[SG4] Pt2Ni2Cu2Al9 in P3m1, neutral Pt vacancy (site 1 of 2), 45-atom cell: electronic density of states near the Fermi level (within about 0.4 eV) = 0.227 states/eV per atom